## zinc-blende ZnSe, indium-vacancy pair (In_Zn–V_Se), charge +1, atom: Se with 3 Zn at 2.43 to 2.47 Å and 1 In at 2.84 Å, 2.8 Å from the defect
PBEsol ΔSCF on r²SCAN geometries results
remark: such values missed their lab check, which had only other elements
Se 3d core-level shift relative to the perfect crystal: 0.05 eV

## 2H-molybdenum disulfide, selenium-hydrogen pair (Se_S–H_i), 2H polytype, at the measured lattice, charge +1, atom: Se with 3 Mo at 2.53 Å and 7 S at 3.08 to 3.20 Å, part of the defect
PBEsol ΔSCF on r²SCAN geometries results
remark: such values missed their lab check, which had only other elements
Se 3d BE shift referenced to the selenium-on-sulfur defect with charge 0: 0.41 eV